First-principles data

gas-phase ion-pair formation e⁻ + Ta(NMe2)2 → Ta(NMe2)⁻ + NMe2⁺ (rearranged) + e⁻ / r2SCAN-D4//ωB97X-D3(BJ) (remark: not checked against measurements) / thermochemical threshold energy at 0 K: 9.47 eV
gas-phase dissociative electron attachment e⁻ + PMe2(NEtMe) → PMe(NEtMe) + CH3⁻ / r2SCAN-D4//ωB97X-D3(BJ) (remark: not checked against measurements) / thermochemical threshold energy at 0 K: 2.78 eV
gas-phase dissociative electron attachment e⁻ + GaMe3(NHMe2) → GaMe2(NHMe2)⁻ (as loosely held pieces) + CH3 / CCSD(T)//ωB97X-D3(BJ) (remark: not checked against measurements) / thermochemical threshold energy at 0 K: 2.82 eV
gas-phase ion-pair formation e⁻ + Se(NH2)(NEt2) → Se(NEt2)⁺ + NH2⁻ + e⁻ / r2SCAN-D4//ωB97X-D3(BJ) (remark: not checked against measurements) / thermochemical threshold energy at 0 K: 8.92 eV